Calculated properties

NiCo3Si4 (space group R3) was studied in HSEsol, where its computed band gap equals 0.00 eV.
Ba2SH2 (space group P-3m1) (at 4.5 GPa) was studied in GGA-PBEsol, where its lowest optical phonon at the zone centre (negative if imaginary) equals 80.57 cm⁻¹, its mean electronic relative permittivity equals 4.703, its long-wavelength refractive index (mean over directions) equals 2.169 and its birefringence (extraordinary less ordinary index) equals 0.015.
Cd2Hg2S3Se (space group P3m1) was studied in GGA-PBEsol, where its elastic constant C44 equals 13.17 GPa, its Poisson's ratio (Hill average) equals 0.376, its longitudinal speed of sound in a polycrystal equals 3.497 km/s, its transverse speed of sound in a polycrystal equals 1.561 km/s and its elastic Debye temperature equals 177.3 K.
Within r²SCAN, Nb2TaN3 (space group P4/mmm) (remark: without LO-TO splitting) is found to have a highest zone-center phonon frequency of 544 cm⁻¹.